PBE run on ordered ZnS0.25Se0.25Te0.5 (Cm), (0 1 0) surface, 4.2 Å film finished: ⟨dNN⟩ = 2.391 Å, separation of the film's two opposite outermost atomic planes = 3.019 Å, smallest interatomic separation = 2.272 Å